DFT results

* Sc-doped wurtzite GaN with Sc on 50% of cation sites, (0001) film, equibiaxial strain +3%, one SQS realization (Ga24Sc24N48), single polarization domain: DFT-PBEsol (remark: not checked against measurements) piezoelectric tensor component e33 4.44 C m⁻², piezoelectric tensor component e31 -0.67 C m⁻², piezoelectric tensor component e15 -0.07 C m⁻², thin-film piezoelectric stress constant e31,f (clamped) -5.29 C m⁻²